First-principles data

- TlBe2(BO3)F2 (R32, #155): r2SCAN meta-GGA strongest Raman line 109 cm-1, strongest Raman line percent of area 25, strongest Raman line efficiency 7.7 ×10⁻⁹ per cm per sr, total Raman efficiency 31 ×10⁻⁹ per cm per sr, mean electronic permittivity 2.67